DFT results

[r²SCAN+rVV10] free-standing (011) slab of polar orthorhombic (Pca21) ZrO2 with 8 cation layers, substitutions of 2 N for 3 O on both sides, 1 per 38 Å² cell on each, polar c-axis (remark: not checked against measurements): relaxation of the metal-layer spacing d_1,2 compared with the bulk crystal (first layer on the positive side of the polarization) = -9.1 %, relaxation of the metal-layer spacing d_2,3 compared with the bulk crystal (first layer on the positive side of the polarization) = 1.0 %, relaxation of the metal-layer spacing d_3,4 compared with the bulk crystal (first layer on the positive side of the polarization) = -4.9 %, relaxation of the metal-layer spacing d_4,5 compared with the bulk crystal (first layer on the positive side of the polarization) = 2.8 %, relaxation of the metal-layer spacing d_5,6 compared with the bulk crystal (first layer on the positive side of the polarization) = 2.4 %, relaxation of the metal-layer spacing d_6,7 compared with the bulk crystal (first layer on the positive side of the polarization) = -2.2 %
[r²SCAN ΔSCF on r²SCAN+rVV10 geometries] AlN(0001) surface with three F atoms per four surface Al atoms, Al atom (bonded to 2 C and Cl, and to F of the surface) of intact adsorbed AlMe2Cl, adsorbate coverage of 1.00 per nm² (remark: its lab check passed, but had no case like this; the slab has an unscreened polarization field; the slab's own field lowers the top's lines by roughly 0.55 eV against the substrate's; its calibration, in a metal, may not carry over; at best metastable, as a reacted form is lower; a bond of the surface opens): Al 2p3/2 binding energy (referenced to the vacuum level of the adsorbate-free surface, calibrated to one measured line) = 81.17 eV
[transition-state theory on r²SCAN+rVV10] α-cristobalite SiO2(101) with single silanols (one OH per surface Si) at 4.9 per nm², reaction O-VCl3* + H2O + H2O → O-VCl2(OH)* + HCl + H2O (co-reactant's ligand exchange; following O-H* + VCl4 → O-VCl3* + HCl; the grafted V is bonded to one O and one OH of the surface), slab model with a 1.63 nm² lateral cell (remark: this method missed its lab check on barriers; the products lie above the transition state): base-10 logarithm of the rate constant (s⁻¹) at 100 °C, with the adsorbed state as the initial state = 2.5, base-10 logarithm of the rate constant (s⁻¹) at 200 °C, with the adsorbed state as the initial state = 4.5, base-10 logarithm of the rate constant (s⁻¹) at 300 °C, with the adsorbed state as the initial state = 5.8, base-10 logarithm of the rate constant (s⁻¹) at 400 °C, with the adsorbed state as the initial state = 6.8
[TASK] Zn-on-Hf substitutional defect near the amorphous HfO2/amorphous InGa3Zn2O8 heterointerface, interface 2, depth 2.5 Å into a-HfO2, 6 oxygen neighbors (remark: one site in one model; includes a wider rearrangement of the stack; involves a charge at which the stack's own anions bond to each other; the same calculation in HSE06 missed its lab check): effective correlation energy U for defect charge q = +2 = 0.62 eV
[DFT (r2SCAN)] amorphous phase of InGaZnO4 (3 K/ps quench), O atom (bonded to 3 In and 1 Zn; 3.13 Å from the defect) at an O vacancy (charge +2; the missing O was bonded to 1 In, 1 Ga and 1 Zn; nearest metals In at 2.1 Å, Ga at 2.4 Å, Zn at 2.7 Å, Ga at 3.6 Å and Ga at 3.7 Å) (remark: such values missed their lab check; a learned potential made the glass; includes a lasting rearrangement of the glass; the sign means little, as η is near 1): ¹⁷O quadrupolar coupling constant C_Q = -3.09 MHz, EFG asymmetry parameter η = 0.91
[DD-r²SCAN] monoclinic hafnium oxide, Y–Lu complex (Y_{Hf}–Lu_{Hf}), lowest formation energy configuration for each q (remark: the pair may not be bound; not checked against measurements): minimum principal component of the elastic dipole tensor, charge state -2, Fermi level at the valence band maximum (positive for expansion) = 14.1 eV, elastic dipole tensor, middle principal component, q = -2, E_F at VBM, positive if the defect expands the lattice = 17.4 eV, highest elastic dipole principal value for the defect with charge -2, Fermi level at the top of the valence band (expansion positive) = 24.3 eV
[rev-vdW-DF2] CH3C(CH3)NH adsorbed on Al-terminated Ni2Al3(10-11) (remark: this method missed its lab check): energy of adsorption (negative = exothermic) = -2.30 eV, formation energy (gas-phase references: CH4, NH3, H2) = 0.83 eV
[LAK on r²SCAN geometries] amorphous Ga-Zn mixed oxide with a molar Ga-to-Zn ratio of 1:5, O atom (bonded to 4 Zn; to 5 Zn without the defect; 3.74 Å from the defect) at interstitial H (charge -1; as a hydroxyl; nearest metals Zn at 2.3 Å, Zn at 2.4 Å, Zn at 2.6 Å, Ga at 2.6 Å and Zn at 2.6 Å) (remark: such values missed their lab check; a learned potential made the glass; metals trap two of the electrons, and in HSE06 such forms are almost never as stable as charge +1; includes a lasting rearrangement of the glass; the sign means little, as η is near 1): ¹⁷O quadrupolar coupling constant C_Q = -1.90 MHz
[r²SCAN+rVV10//rev-vdW-DF2] reaction Rh(EtCp)(chd)* → Rh(cyclo[CH2CHCHCHCHCH])(EtCp)* + H* on Rh(111) precovered with 7.6 CO per nm², 1.57 nm² cell, chd: 1,3-cyclohexadiene (remark: the same calculation in rev-vdW-DF2 missed its lab check on clean surfaces' barriers; the slab's lower magnetic state isn't used): E_a from the adsorbed reactant = 0.94 eV, change in transition-state energy from the clean surface, with both energies relative to the gas = -0.64 eV
[hybrid DFT (HSE06)] interstitial H near the interface of orthorhombic HfO2(100) on amorphous Al2O3, 1.5 Å into the orthorhombic HfO2 from interface 1, bonded to 1 Hf + 1 O at charge +1, bonded to 2 Hf at charge -1 (remark: one site in one model; this method missed its lab check): ε(+1/-1) above the valence band of orthorhombic-phase HfO2 = 4.03 eV, (+1/-1) thermodynamic charge transition level referenced to the conduction-band minimum of orthorhombic HfO2, positive downward = 2.00 eV, defect level (+1/-1) above E_V of a-Al2O3 = 3.71 eV, E_C − E_t (+1/-1, a-Al2O3) = 1.73 eV
[DFT (r2SCAN)] orthorhombic nickel monosilicide (NiSi) in Pnma, oxygen displaced off-center from the silicon lattice site (remark: not checked against measurements): E_f − E_f,min for O sites, Si-rich limit bounded by zero native defect formation energy = 3.60 eV, formation energy relative to the most stable O site, at the midpoint of the chemical potential range = 1.49 eV
[r²SCAN+rVV10] a free-standing (101) film of 8 cation layers cut from polar orthorhombic (Pca21) Hf0.5Zr0.5O2, polar axis c, Hf and Zr in alternate planes, with 1 NH3 taken up on each face per 37 Å² cell (remark: not checked against measurements; it may have no barrier to the lower form; only metastable): mean cation–anion bond length in cation layer 7 (numbered from the positively polarized face) = 2.117 angstrom, mean cation–anion bond length in cation layer 8 (numbered from the positively polarized face) = 2.095 angstrom
[DFT (r2SCAN)] zincblende gallium antimonide, H–Si complex (H_{i}–Si_{Sb}), charge 0, C3v symmetry, local vibrational mode: the highest of 4, mainly a stretch of Si-H (remark: rough, as the stretch pulls hard on its neighbours): change in harmonic wavenumber upon deuteration at the defect's H site = -542.7 1/cm, harmonic isotopic frequency ratio ω_H/ω_D (D substituted for the H atom of the defect) = 1.402
[HSE06 at r²SCAN's lattice] 4H-silicon carbide, N–P complex (N_{i}–P_{Si}), 4H polytype, charge +1, C1 symmetry, local vibrational mode: the highest of 4, mainly a stretch of C-N: harmonic frequency = 1401 1/cm
[r²SCAN+rVV10 on r²SCAN geometries] tetragonal molybdenum disilicide (MoSi2) in I4/mmm, decohesion at a (001) layer of vanadium atoms substituting for molybdenum, C11b structure with 2.44 V atoms per nm² (equivalently 1 per 4 2D primitive cells), neutral cell, separation between planes 1.33 Å apart, both cleavage faces terminated by Si (remark: not checked against measurements): change in unrelaxed cleavage energy per V atom with respect to the pristine crystal = -0.17 eV, ideal cleavage strength (rigid separation, estimated at the opening where the r2SCAN stress peaks) = 35.5 GPa, relative change in peak traction compared with the pure crystal, estimated at the r2SCAN peak opening = -2.4 %
[hybrid DFT (HSE06)] Si vacancy with added 4 H near the interface of SiO2 on the polar faces of 4H-SiC, 0.7 Å inside 4H-SiC from interface 1, SiO2/4H-SiC on the (0001) Si face (remark: one site in one model; the defect moves or rebonds away from this site; its depth differs with its charge; this method missed its lab check): A_iso(C-13) at the site of maximum spin density, q = +3 = 94.5 MHz